Simulation summary

r²SCAN+rVV10 with HSE06 band edges run on Sn(100)/monolayer WS2 junction (remark: this method failed a lab check: a barrier's change between two contacts, against spectra) finished: electron barrier = 0.624 eV, hole barrier = 1.44 eV
r2SCAN run on La8Ge5I (I-4) finished: work of adhesion to Mg(0001) by r2SCAN = 1.13 J/m², wetting ratio with Mg(0001) by r2SCAN = 0.926
r²SCAN+rVV10 run on pyrochlore Bi2Ru2O7(100) covered by cubic Cu3Au(100) finished: work of separation = 1.71 J/m², shortest distance across = 1.93 Å
r²SCAN+rVV10 with HSE06 band edges run on rhombohedral GeTe(11-20)/tetragonal ZrO2(100) stack, fit 2 finished: valence offset (film less substrate) = 3.90 eV, conduction offset (film less substrate) = -1.09 eV